At the r²SCAN level, Ni1 Rh5 Ta2 [Pbam] shows a phonon-limited resistivity at 300 K of 19.5 μΩ cm.